Simulation summary

formula; space group; measured; functional; compression modulus [GPa]
Ti2ZnN; Cmcm; -; DFT (r2SCAN); 165
Lu2S3; R-3c; -; DFT (r2SCAN); 82
hexagonal TiLi8S6; P63cm; -; DFT (r2SCAN); 37
kyanite (Al2SiO5); P-1; bulk modulus = 184 GPa (kyanite, 300 K); DFT (r2SCAN); 192
monoclinic VB2O4; C2/c; -; r2SCAN+U+rVV10; 209
hexagonal Ir3PuB2; P6/mmm; -; DFT (r2SCAN); 262
orthorhombic TlMgBa3; Cmcm; -; r2SCAN+rVV10; 16
monoclinic Li2NiMnP2O8; P21/m; -; r2SCAN+U; 100
tetragonal Ga2Zn3Cu4; P4/mmm; -; DFT (r2SCAN); 118
tetragonal VZrAs; I4/mmm; -; DFT (r2SCAN); 145
hexagonal Hf4C3Sb; P63/mmc; -; DFT (r2SCAN); 189
monoclinic CrNiTe4; C2/m; -; DFT (r2SCAN); 30
trigonal RhLa2Br2; P-3m1; -; r2SCAN+D4; 25
orthorhombic ZnBa2P2; Ibam; -; r2SCAN+rVV10; 47
tetragonal TlAg5Mg6; P4/mmm; -; DFT (r2SCAN); 61
orthorhombic Au3Sc; Pmmn; -; DFT (r2SCAN); 135
monoclinic Re2Lu5O12; C2/m; -; DFT (r2SCAN); 188
monoclinic BeCd2Te3; Cc; -; r2SCAN+rVV10; 48
La3Bi2Te; Immm; -; DFT (r2SCAN); 53
trigonal Sc3BiTe2; P-3m1; -; r2SCAN+rVV10; 68
rhombohedral PdMn3S6; R-3; -; DFT (r2SCAN); 58
tetragonal Al2Ru; I4/mmm; -; DFT (r2SCAN); 185
chalcopyrite AlCuS2; -; bulk modulus = 94 GPa (chalcopyrite); DFT (LDA); 99
orthorhombic Zr3CBi; Cmcm; -; DFT (PBEsol); 129